Simulation summary

Crystal, System, Functional, Remark, Electron barrier Φe at the interface with negative bound polarization charge [eV], Electron Schottky barrier height with polarization pointing toward the interface [eV], Depth of the valence-band maximum below the electrode Fermi level (P away from the interface) [eV], Depth of the valence-band maximum below the electrode Fermi level (P toward the interface) [eV]
RuAl(110)/Pca2_1-Hf0.5Zr0.5O2(001)/RuAl(110) heterostructure under short-circuit boundary conditions, "8 cation planes thick, ordered alloy, CsCl-type RuAl strained to fit the film, abrupt single-domain model, polarization counted from cubic fluorite, with 1/2 O removed for each outermost cation at its top interface, polarized toward the top interface", PBEsol with a finer k-mesh on r2SCAN+rVV10 geometries, the same calculation in HSE06 missed its lab check, 1.42, 1.41, 2.63, 2.65